Calculated properties

KSn2AsBr2 (P-6m2), +1.2% shear strain between [0001] and [11-20] | GGA-PBEsol | strain-induced change in total energy: 0.242 meV per atom | tangential stress: 0.227 GPa